Task: estimate the r2SCAN result for Mg3AgAu in #12.
Answer: reflectance (450 nm) 78 %, reflectance (550 nm) 83 %, reflectance (633 nm) 81 % and reflectance (650 nm) 81 %